Computed values

The 193Ir Mössbauer spectrum of IrBiAs (space group P2<sub>1</sub>/c, monoclinic) was studied in DFT-r2SCAN, where its QS(Ir) equals 1.64 mm/s, its principal EFG component V<sub>zz</sub> at the Ir site equals 9.97 ×10²¹ V/m² and its asymmetry parameter of the electric field gradient at Ir equals 0.65.
A randomly mixed alloy of Zr<sub>x</sub>Ru<sub>1−x</sub>O<sub>2</sub> (x = 0.625) (space group Pbcn, orthorhombic) was studied in DFT-HSE06, where its calculated band-gap energy equals 1.6 eV.
α-iodic acid was studied in r2SCAN+rVV10 and r2SCAN, where its polaron mass for electrons equals 3.3 m_0 and its m* (hole polaron) equals 6.8 m_0.
NbNi<sub>14</sub>Al (space group P4/mmm, tetragonal) was studied in r2SCAN + SOC, where its magnetocrystalline anisotropy constant equals 0.64 MJ/m³, its magnetic anisotropy energy (MAE) equals 0.18 meV per magnetic atom, its μ₀H_K equals 3.8 T, its κ (magnetic hardness) equals 2.13 and its theoretical limit of the magnetic energy product (BH)_max equals 35 kJ/m³.
Within r2SCAN+rVV10, the 193Ir Mössbauer spectrum of Y<sub>6</sub>IrTe<sub>5</sub> (space group C2/m, monoclinic) is found to have a QS(Ir) of 1.93 mm/s, a principal EFG component V<sub>zz</sub> at the Ir site of 12.5 ×10²¹ V/m² and an asymmetry parameter of the electric field gradient at Ir of 0.04.
Within r2SCAN with HSE06 band edges, V on Ca's site in Sr3CaO4 (space group Cmmm) is found to have a classical barrier height E<sub>b</sub> for nonradiative h⁺ capture at q = +1 of 0.40 eV.
Within r2SCAN + SOC, Ba2Cd2As3 (space group C2/m) (remark: The undoped crystal's own electrons and holes change the coefficient by 10 μV/K or more up to 10¹⁹ per cm³ at 600 K and up to 10¹⁹ at 900 K, and the second set's often at heavier doping and lower temperature too. Those values hang on the gap, and on giving electrons and holes the same relaxation time. r2SCAN usually makes a gap too narrow. HSE06 gives these bands a gap of 0.65 eV) is found to have a ratio of electrical conductivity to relaxation time along the highest-conductivity axis at 300 K without doping of 0.0050 ×10¹⁸ per Ω m s.
La<sub>5</sub>IrGe<sub>2</sub> (space group Pbam, orthorhombic) was studied in DFT-r2SCAN, where its principal EFG component V<sub>zz</sub> at the Ir site equals 26.4 ×10²¹ V/m², its asymmetry parameter of the electric field gradient at Ir equals 0.96, its Ir NQCC (absolute value) equals 521 MHz and its position of the highest-frequency peak in the iridium NQR spectrum equals 298 MHz.
Within DFT-r2SCAN, strontium sulfate (SrSO<sub>4</sub>) (space group P2<sub>1</sub>/c, monoclinic) (at a temperature of 300 K) is found to have a phonon frequency at 50% of cumulative κ<sub>lat</sub> (grain size 100 nm) of 66 1/cm.
Ba<sub>8</sub>MgIn<sub>2</sub> (space group C2/m, monoclinic) was studied in DFT-r2SCAN, where its In NQCC (absolute value) equals 122 MHz and its position of the highest-frequency peak in the indium NQR spectrum equals 19.7 MHz.
Within DFT-r2SCAN, Pt<sub>2</sub>AgB (space group R-3m, rhombohedral) is found to have a principal EFG component V<sub>zz</sub> at the Pt site of -3.86 ×10²¹ V/m² and an asymmetry parameter of the electric field gradient at Pt of 0.00.
Within r2SCAN+rVV10, ML TiS<sub>3</sub> supported on NiSi<sub>2</sub> (111) (remark: the sheet didn't stay whole) is found to have a VL shift on addition of the two-dimensional layer of 0.354 eV.
Within r2SCAN + SOC, hole-type charge carriers in Ba<sub>3</sub>ScTe<sub>5</sub> (space group P6<sub>3</sub>/mcm, hexagonal) (remark: The undoped crystal's own electrons and holes change the coefficient by 10 μV/K or more up to 10²⁰ per cm³ at 300 K, up to 10²¹ at 600 K and up to 10²¹ at 900 K, and the second set's often at heavier doping and lower temperature too. Those values, of which some even have their sign reversed, hang on the overlap, and on giving electrons and holes the same relaxation time. r2SCAN can close a real gap. HSE06 gives these bands no gap) is found to have a Seebeck coefficient α for a doping density of 1e+18/cm³ at 600 K of -1 μV/K, a Seebeck coefficient α for a doping density of 1e+19/cm³ at 600 K of -1 μV/K and a Seebeck coefficient α for a doping density of 1e+21/cm³ at 600 K of -1 μV/K.
Within r2SCAN + SOC, Ba<sub>3</sub>Ir<sub>2</sub>O<sub>9</sub> (space group R-3c, rhombohedral) is found to have an Ir orbital moment for magnetization along the c axis of -0.039 Bohr magnetons and an orbital moment μ<sub>L</sub> of Ir for spins parallel to the a axis of -0.015 Bohr magnetons.
Within r2SCAN+U, cubic praseodymium copper iron oxide PrCu3Fe4O12 (space group Im-3) (at T = 300 K) is found to have a Γ<sub>4ph</sub> as a percentage of Γ<sub>total</sub> for heat-carrying phonons of 5 and a 100 × κ<sub>C</sub>/(κ<sub>P</sub> + κ<sub>C</sub>) of 5.
CaRuO3 (space group Pnma) was studied in DFT-r2SCAN, where its spin wave stiffness parameter D<sub>sw</sub> equals 389 meV Å² and its exchange stiffness parameter equals 5.5 pJ/m.